formula & symmetry & system & method & remark & on-site force constant of Br (softest direction) [eV/Å²] & on-site force constant of Br (intermediate direction) [eV/Å²] & on-site force constant of Br (stiffest direction) [eV/Å²] \\
\hline
diamond cubic Si & Fd-3m & Br on Si's site, charge +1 & r²SCAN & rough, as its electronic state depends on the k-points & 1.6 & 1.6 & 2.1 \\